Calculated properties

At the r2SCAN+rVV10 level, the reaction Hf(NMe2)4 → Hf(NMe2)3* + NMe2* (Hf(NMe2)4 = tetrakis(dimethylamido)hafnium) at a full inhibitor layer of methanethiol (bound by MeSH → CH3S* + ½ H2; 8.1 per nm²), less one molecule per cell, on bare W(110) (1.48 nm² cell) (remark: not checked against measurements; a higher saddle may lie on the way; an unconfirmed saddle; the inhibitors move aside, over an unknown barrier; the reference layer relaxed to a lower form) shows an E_TS relative to the separated reactants of 2.59 eV, an activation energy from the adsorbed state of 3.42 eV and an E_TS(inhibited) − E_TS(uninhibited), each at its best site of 6.18 eV. At the rev-vdW-DF2 on r2SCAN+rVV10 geometries level, the reaction Si-N + CH3OH → Si-OCH3 + H-N of one molecule with one Si-N bond in amorphous hydrogenated silicon carbonitride (a-SiCN:H) containing 39 at.% hydrogen (Si36N22C28H54 model) (a single 1.77 Å bond taken as typical, Si under attack has 1 Si–N and 3 Si–C bonds, leaving N bridges 3 Si with angles of 113° and 119° to the attacked bond) (remark: barely checked against measurements; the glass is a bond-switching model; probably about 0.2 eV too low, to judge by coupled cluster on molecules) shows a reaction barrier measured from the free molecule and the empty glass of 1.53 eV and a barrier to reaction from the molecule's energetically most favourable state beside the bond of 1.85 eV.